Simulation summary

| formula | symmetry | method | bulk modulus [GPa] |
|---|---|---|---|
| Hf3VN | Pm-3m | DFT-PBEsol | 174 |